First-principles data

compound, space group, case, method, computed band gap Eg [eV]
LiSeTeY, R3m, -, DD-RSH-CAM, 1.9
AlCo2Ni, P4/mmm, under 3 GPa pressure, HSE, 0.0